First-principles data

| compound | system | method | E(BS doublet) − E(quartet) [kJ/mol] |
|---|---|---|---|
| gaseous VBr2 | - | ωB97M(2)//PBE0-D3(BJ) | 80.4 |
| gaseous IrHF5 | - | ωB97M(2)//PBE0-D3(BJ) | 48.6 |
| gaseous WCl3 | - | ωB97M-V//PBE0-D3(BJ) | 47.3 |
| gaseous Mo(acac)3 | acac: acetylacetonato | PBE0-D3(BJ) | 57.9 |
| gaseous NbF2 | - | ωB97M-V//PBE0-D3(BJ) | 55.0 |
| gaseous CoCl2(PH3) | - | ωB97M(2)//PBE0-D3(BJ) | 18.9 |
| gaseous CoCl2(AsH3) | - | PBE0-D3(BJ) | 69.0 |
| gaseous RuHI2 | - | PBE0-D3(BJ) | 52.0 |